DFT results

When SrCa3Zr4O12 (R3) is calculated with a switching path (energies and Berry phases in r²SCAN), the theoretical polarization switching field is 5.9 MV/cm.